Simulation summary

* a-Al₂O₃ with an OH site density of 7.2 sites/nm², (2,4-dimethylpentadienyl)(ethylcyclopentadienyl)ruthenium adsorbed, surface cell area 1.11 nm²: rev-vdW-DF2//r2SCAN+rVV10 (remark: not checked against measurements; one patch of a glass that a learned potential made; the slab has a lower form) non-dissociative adsorption energy (negative if bound) -1.09 eV
* bare W(110), Si2Cl6 adsorbed on a full inhibitor layer of (dimethylamino)trimethylsilane (bound by SiMe3(NMe2) → SiC5H14N* + ½ H2; 2.0 per nm²), 1.48 nm² cell: rev-vdW-DF2//r2SCAN+rVV10 (remark: not checked against measurements; it binds more strongly between the inhibitors) non-dissociative adsorption energy (negative if bound) -0.43 eV
* clean Ru(0001) surface, HfCl4 adsorbed on a full inhibitor layer of pyridine (bound by pyridine → pyridine*; 2.5 per nm²), less one molecule per cell,, surface cell area 1.57 nm²: optB88-vdW//r2SCAN+rVV10 (remark: not checked against measurements) non-dissociative adsorption energy (negative if bound) -2.70 eV
* amorphous Si3N4 with 4.3 NH2 and 4.3 NH per nm², tricarbonyl(trimethylenemethane)ruthenium adsorbed on a full inhibitor layer of methanesulfonic acid (bound by MeSO3H + NH2* → CH3SO3* + NH3; 3.4 per nm²), less one molecule per cell,, 1.16 nm² cell: r2SCAN+rVV10 (remark: not checked against measurements; one patch of a glass that a learned potential made; the slab has a lower form) non-dissociative adsorption energy (negative if bound) -0.67 eV